{"formula": "RuNiSi4", "sg": "P4/mmm", "xc": "GGA-PBE", "remark": "doubtful: it includes the strain energy of another functional's geometry", "alloy formation enthalpy from the Fm-3m parent compounds NiSi2 and RuSi2 [meV/atom]": -54.97}